Simulation summary

bilayer of H-MoSTe (S-Mo-Te from the bottom) in AbA BcB stacking, stacking notation starts at the bottom, capitals mark anions
functional: rev-vdW-DF2
remark: not checked against measurements; rough, as the gap is nearly or fully closed; sensitive to the choice of valence shells
distance from the top atomic plane of the lower layer to the bottom atomic plane of the upper layer: 3.145 Å

interstitial Y in amorphous SiOCN containing 11% H, total charge +1, E_F halfway between the band edges, sample mean over cells with the metal at each cell's lowest-energy site
functional: r2SCAN
remark: not checked against measurements; the glass is a bond-switching model
incorporation energy with respect to bulk Y: -1.35 eV
solution energy relative to a free Y atom: -5.46 eV

α-Al₂O₃, point defect Nb(Al), total spin moment of 1 μB in the +1 charge state and 2 μB in the 0 charge state
functional: r2SCAN
remark: this method missed its lab check
transition level ε(+1/0) measured from the VBM: 3.99 eV
donor ionization energy (+1/0): 3.16 eV

hydroxylated wurtzite ZnO(101̄0) slab with surface densities of 3.0 terminal OH, 3.0 bridging OH and 3.0 H₂O per nm², surface Zn atom (bonded to 3 O, and to Cl of the adsorbate; 1.6 Å below the adsorbate-free surface's top heavy atom) beside reacted SiMe3Cl (split into C3H10OSi (with OH from the slab, with no bond to the surface) and Cl (on Zn)), coverage = 0.75/nm2
functional: r2SCAN on r2SCAN+rVV10 geometries
remark: other products may be lower
ground-state Bader charge of Zn: 1.25 e
Bader charge of Zn with the core hole (hole charge included): 1.83 e

CH₃CH₂I* → C₂H₅* + I*, Rh(111), 2.5 Me-amd nm⁻² precoverage, 1.57 nm² cell, Me-amd: N,N'-dimethylacetamidinate
functional: harmonic transition-state theory on RPBE//rev-vdW-DF2
remark: any barrier to entering the layer is left out
log10(s_r) at 300 °C, with s_r the reactive sticking coefficient without blocking by the layer: -15.5

AbbA BccB-stacked parallel GaS bilayer, +2% equibiaxial strain, bottom-up stacking notation, uppercase anions
functional: optB86b-vdW
remark: not checked against measurements
theoretical band-gap energy: 1.7 eV

HfZrO4 [Pc], Ga on Hf's site next to W on Hf's site, polar orthorhombic phase, Hf and Zr in alternate (001) planes, charge -2, spin 3/2, about C1 symmetry, nucleus: Zr with 7 O at 2.04 to 2.25 Å, 3.43 Å from the atom with the most spin
functional: r2SCAN on HSE06 geometries
remark: hardly checked against measurements for such a metal; the isotropic part is numerically unsure by about 3 MHz; the isotropic part lacks core polarization; in a test radical the isotropic part was over 25% off the all-electron value
⁹¹Zr Fermi contact term A_iso: -4.87 MHz

SiHMe3 adsorbed on Si(111), with one CH3 on each top Si atom, molecular adsorption, coverage 0.87 nm⁻²
functional: r2SCAN+rVV10
adsorption-induced deformation energy of the surface: 0.00 eV
adsorbate preparation energy: 0.00 eV
interaction term of the adsorption energy, with adsorbate and surface in their deformed geometries: -0.27 eV
nonlocal vdW term of the adsorption energy: -0.21 eV

hexagonal GaN, Nᵢ–Ge(Ga) pair, total spin moment of 1 μB in the +1 charge state and 0 μB in the 0 charge state
functional: HSE06
remark: such energies were too low in their lab check
vertical emission energy for radiative electron capture at charge state +1: 0.61 eV
optical ionization energy (vertical) for electron detrapping from charge 0: 2.21 eV
vertical emission energy for recombination of a valence band hole with the defect in charge state 0: 1.00 eV
vertical valence-band-to-defect transition energy, initial charge +1: 2.60 eV

(OH + H)/Ge(100)-(2×1) with one pair on every dimer and all pairs oriented alike along the row, band of the rock of CH3 bonded to Si (mixed with the antisymmetric Si-C stretch of CH3 bonded to Si; the 3rd highest in wavenumber of 3 such; 2 modes per cell) at the reacting site after the step O-H* + SiMe3(NMe2) → O-SiMe3* + HNMe2, 1.3 nm² surface cell
functional: r2SCAN+rVV10
remark: the product may have lower forms
ω_harm (lowest mode of the band): 668 cm-1
highest harmonic frequency in the band: 685 cm-1

Ru [Fm3̄m], isotropic in-plane tensile strain, (100) orientation, out-of-plane lattice spacing optimized
functional: RPBE
remark: past the first instability in r2SCAN
average in-plane true stress at 6% biaxial strain: 22.5 GPa
average in-plane true stress at 8% biaxial strain: 27.4 GPa
average in-plane true stress at 10% biaxial strain: 30.4 GPa
average in-plane true stress at 11.4% biaxial strain: 31.2 GPa
average in-plane true stress at 12% biaxial strain: 31.2 GPa
average in-plane true stress at 12.5% biaxial strain: 30.8 GPa

gas-phase ion-pair formation e⁻ + Cr(C2Me2)(CO)4 → Cr(CO)4⁻ + MeC≡CMe⁺ + e⁻, C2Me2: 2-butyne
functional: PBE0-D3(BJ)//ωB97X-D3(BJ)
remark: not checked against measurements
minimum energy thermochemically required for the reaction at 0 K: 9.43 eV

reaction MeCpH* → (MeCp)* + H* on Hf/N-terminated HfN(100), MeCpH: 1-methylcyclopentadiene
functional: harmonic transition-state theory on RPBE//rev-vdW-DF2
log10 of the rate constant of the forward reaction in s⁻¹ at 200 °C: 8.9
log10 of the rate constant of the forward reaction in s⁻¹ at 300 °C: 9.8
log10 of the rate constant of the forward reaction in s⁻¹ at 400 °C: 10.4
log10(k_rev/s⁻¹) at 300 °C, per site at unit coverages: 1.7
base-10 logarithm of the reactive sticking coefficient at 300 °C: -5.0

monoclinic ZrO2 [P21/c], Fe migration by the interstitial mechanism, path: the lowest for long-range travel along one line, charge +3
functional: PBEsol
remark: a change of spin could lower the barrier; a rival form or path lies close; the supercell may bias an open shell's anisotropy; not checked against measurements
biaxial strain sensitivity of the activation energy for migration, (001) plane, tension positive: 37 meV/%
strain derivative of the migration barrier for uniaxial stress along [100] (tensile strain positive): 35 meV/%

cubic Y₂O₃, point defect Si(Y), charge +2, spin 1/2, on the Y site with 6 O at a mean 2.28 Å, about C1 symmetry, nucleus: O with 1 Si at 1.68 Å and 3 Y at 2.53 to 2.79 Å, 2.92 Å from the atom with the most spin
functional: HSE06
p-projected spin magnetization within the atom's PAW sphere: 0.024 electrons

monoclinic HfO2 [P21/c], Nb on Hf's site next to interstitial H, net spin 0 μB at charge 0 and 1 μB at charge -1
functional: DD-r2SCAN
remark: such values missed their lab check
vertical emission energy for radiative electron capture at charge state 0: 0.99 eV
optical ionization energy (vertical) for electron detrapping from charge -1: 2.89 eV

bare (111)-oriented aluminum surface, ordered monolayer of the thiol C11H25NS (R-SH → RS* + ½ H2, R = 11-aminoundecyl), surface density 4.15 molecules per nm², 2 in each cell
functional: optB88-vdW on rev-vdW-DF2 geometries
remark: this kind of calculation missed its lab check; such changes were mostly too negative; noisy by about 0.05 eV; a thicker slab binds a little more weakly
work function shift ΔΦ on coating: -1.40 eV

SiO2 on Si0.75Ge0.25(110) strained to Si, Si dangling bond (backed by three Si, a centre of the Pb family) near the interface, 0.7 Å into the Si0.75Ge0.25 from interface 2, total charge 0, reaction: Si• + H2O → Si-OH + H
functional: r2SCAN
remark: one path at one site in one model; the bonds that change differ from those named; the released atom ends up bonded, not free; not checked against measurements
relative energy of the transition state (zero: separated neutral dangling bond and H₂O gas molecule): 1.03 eV

substitutional chlorine impurity (Cl_O) in amorphous InGaZnO₄ prepared by melt quenching at 3 K/ps, O site originally coordinated by Zn (1.98 Å) and three In (2.15, 2.17 and 2.19 Å)
functional: HSE06 (relaxed in HSE06)
remark: a learned potential made the glass; not checked against measurements; one site in one model
Fermi level, counted upwards from the conduction band minimum, at which the ion takes two electrons and parts into a neutral O vacancy and a distant ion (charge +1): 0.50 eV

BN [F-43m], Cu on B's site, net spin 2 μB at charge 0 and 1 μB at charge -1, in a metastable form at charge 0
functional: DD-r2SCAN + one-dimensional multiphonon theory with HSE06 coupling
remark: the carrier changes its orbital on the way; from an extrapolated curve; other routes probably dominate; such values missed their lab check badly, and real capture can be far faster
hole capture cross-section σ_p at 300 K via direct multiphonon emission, defect charge q = -1 before capture: 2.8e-21 cm²

bare In₀.₅Ga₀.₅As (110) substrate, surface As atom (bonded to Ga and In, and to O of the adsorbate; 1.1 Å above the adsorbate-free surface's top heavy atom) beside intact adsorbed O2, coverage = 0.69/nm2
functional: r2SCAN ΔSCF on r2SCAN+rVV10 geometries
remark: its lab check passed, but had no case like this; the alloy is an ordered stand-in; a bond of the surface opens
XPS chemical shift of As 3d5/2 from the substrate component: 0.77 eV
initial-state component of the As 3d5/2 binding energy shift with respect to the substrate line: 0.44 eV
As 3d5/2 final-state shift vs. the substrate line: 0.33 eV

a-In–Ga–Zn–O with cation ratio In:Ga:Zn = 1:4:1, Ga atom (bonded to 5 O at 1.87 to 2.05 Å), no defects, quench #5
functional: HSE06 on r2SCAN geometries
remark: such values missed their lab check; a learned potential made the glass; the sign means little, as η is near 1
⁷¹Ga quadrupole coupling C_Q (eQV_zz/h): -5.6 MHz

Ru substituting for Si at the (011) twin boundary in MnP-type NiSi, one solute atom per 0.66 nm²
functional: RPBE
remark: not checked against measurements; may depend strongly on the coverage
Rice-Wang ΔW_sep per solute, most favorable free-surface site on either side of the fracture (< 0 embrittling): -0.43 eV

bare β-Ga2O3(010), O atom (bonded to C; O-C 1.13 Å) of intact adsorbed Mo(CO)6, coverage 0.73 per nm²
functional: PBEsol ΔSCF on r2SCAN+rVV10 geometries
remark: not checked against measurements; the surface is metastable, as it has a lower form; less sure, as electrons probably drifted into a level that the hole pulls down
core-level O 1s binding-energy shift relative to O bonded to C in gaseous hexacarbonylmolybdenum: 0.48 eV